Calculated properties

With WC, we obtain for BiSc (P6₃/mmc, no. 194) a density of states within about 0.4 eV of the Fermi level of 0.295 states/eV per atom. With GGA-PBEsol, we obtain for Cu₃Co₃Pt₂ (R3̄m, no. 166) (superlattice period 1 + 1) a density of states within about 0.4 eV of the Fermi level of 1.141 states/eV per atom, a spin polarisation near the Fermi level of -63.50 % and a largest spin moment on one atom of 1.725 μB. Calculations on ordered Sr₀.₅Ca₀.₅GeN (P4mm, no. 99) (superlattice period 1 + 1) with rSCAN yield a density of states within about 0.4 eV of the Fermi level of 0.172 states/eV per atom. Calculations on CoRuNb (P6₃/mmc, no. 194) with GGA-PBEsol (remark: doubtful: the average over energy may be far from the value at the Fermi level itself, and can even change the other way) yield a density of states within about 0.4 eV of the Fermi level of 0.702 states/eV per atom. With LDA, we obtain for FeCu₃S₄ (P4̄3m, no. 215) a density of states within about 0.4 eV of the Fermi level of 0.523 states/eV per atom, a spin polarisation near the Fermi level of 46.12 %, a largest spin moment on one atom of 2.253 μB, a magnetocrystalline anisotropy (positive for an easy axis) of 0.000 meV/atom, a magnetocrystalline anisotropy per volume (positive for an easy axis) of 0.000 MJ/m³ and an orbital moment of the most magnetic element of 0.002 μB. Calculations on ZrMnCoPb (F-43m) with r2SCAN+rVV10 (remark: not the ground state) yield a density of states within about 0.4 eV of the Fermi level of 0.848 states/eV per atom, a spin polarisation near the Fermi level of -71.50 % and a largest spin moment on one atom of 3.665 μB. Calculations on Mo2SiP (Pmc21) (1 + 1 superlattice) with r²SCAN (remark: doubtful: the average over energy may be far from the value at the Fermi level itself, and can even change the other way) yield a density of states within about 0.4 eV of the Fermi level of 0.489 states/eV per atom. Calculations on AgAl (P3̄m1, no. 164) (superlattice period 2 + 2) with MVS yield a density of states within about 0.4 eV of the Fermi level of 0.234 states/eV per atom.